Calculated properties

formula & system & method & remark & result \\
\hline
clean Si0.5Ge0.5(100)-p(2×2) surface with buckled dimers & recoil ejection of Si from the surface, kick along the outward normal to the Si atom, which has 2 Si-Si and 1 Si-Ge bonds to the surface and lies 0.94 Å below the highest atom, 1.22 nm² cell at 0 K & PBEsol on r2SCAN geometries & not checked against measurements & energy cost of removing a neutral silicon atom with all atomic positions fixed 6.57 eV \\
initially clean Mo(110) surface with S at a coverage of 4.8 × 10¹⁴ cm⁻² & recoil ejection of MoS from the surface, kick along the outward normal to the group MoS as a whole with ligands that it shared with its neighbours, which has 10 Mo-Mo, 1 Mo-S and 2 S-Mo bonds to the surface and whose Mo lies 1.74 Å below the highest atom, 0.84 nm² cell at 0 K & DFT-r2SCAN & this method missed its lab check on differences between elements' cohesive energies & ΔE for removal of neutral MoS to infinity (all atoms frozen) 10.19 eV \\
rearranged form of amorphous HfO2 with F, then modified (added HF: 0.8 per nm²) & recoil ejection of H from the surface, kick along the outward normal to the H atom, which has 1 H-O bond to the surface and lies 2.64 Å below the highest atom, 1.19 nm² cell at 0 K & HSE06 on r2SCAN geometries & not checked against measurements; a learned potential made the glass & energy cost of removing a neutral hydrogen atom with all atomic positions fixed 5.52 eV \\
initially clean Al(110) surface with F at a coverage of 6.7 × 10¹⁴ cm⁻² & recoil ejection of AlF from the surface, kick along the outward normal to the group AlF as a whole, which has 4 Al-F bonds to the surface and whose Al lies 1.64 Å below the highest atom, 0.90 nm² cell at 0 K & r2SCAN+rVV10 on r2SCAN geometries & the same calculation in r2SCAN missed its lab check on differences between elements' cohesive energies & ΔE for removal of neutral AlF to infinity (all atoms frozen) 6.88 eV \\
p(2×2)-reconstructed Ge(100) slab (initially adsorbate-free, tilted dimers) with HF added at an areal density of 3.1 nm⁻² & recoil ejection of GeF from the surface, kick along the outward normal to the group GeF as a whole, which has 3 Ge-Ge bonds to the surface and whose Ge lies 1.66 Å below the highest atom, 1.28 nm² cell at 0 K & r2SCAN+rVV10 on r2SCAN geometries & the same calculation in r2SCAN missed its lab check on differences between elements' cohesive energies & ΔE for removal of neutral GeF to infinity (all atoms frozen) 5.23 eV \\
initially bare Cu(111), then modified (added O: 6.1 per nm²) & recoil ejection of O from the surface, kick along the outward normal to the O atom, which has 3 O-Cu bonds to the surface and is outermost, 0.66 nm² cell at 0 K & RPBE on r2SCAN geometries & the same calculation in r2SCAN missed its lab check on differences between elements' cohesive energies & energy cost of removing a neutral oxygen atom with all atomic positions fixed 3.98 eV \\
Si(111):H (one H per top Si atom) plus 1.7 nm⁻² of extra H & recoil ejection of H from the surface, kick along the outward normal to the H atom, which has 1 H-Si bond to the surface and is outermost, 1.15 nm² cell at 0 K & r2SCAN+rVV10 on r2SCAN geometries & the same calculation in r2SCAN missed its lab check on differences between elements' cohesive energies & energy cost of removing a neutral hydrogen atom with all atomic positions fixed 3.46 eV \\
β-Si3N4 (0001) face with 6.0 F/nm² plus 6.0 NH/nm² & recoil ejection of H from the surface, kick 25° from the outward normal at a random open azimuth to the H atom, which has 1 H-N bond to the surface and lies 0.45 Å below the highest atom, 1.50 nm² cell at 0 K & PBEsol on r2SCAN geometries & not checked against measurements & energy cost of removing a neutral hydrogen atom with all atomic positions fixed 5.14 eV \\
GaN(0001), with three Cl for every four top Ga atoms & recoil ejection of Cl from the surface, kick along the outward normal to the Cl atom, which has 2 Cl-Ga bonds to the surface and lies 0.24 Å below the highest atom, 1.05 nm² cell at 0 K & HSE06 on r2SCAN geometries & not checked against measurements & energy cost of removing a neutral chlorine atom with all atomic positions fixed 4.32 eV \\
H-modified monolayer MoS2 (1.4 H/nm²) & recoil ejection of SH from the surface, kick along the outward normal to the group SH as a whole, which has 3 S-Mo bonds to the surface and whose S lies 1.06 Å below the highest atom, 1.40 nm² cell at 0 K & PBEsol on r2SCAN geometries & not checked against measurements & ΔE for removal of neutral SH to infinity (all atoms frozen) 3.66 eV \\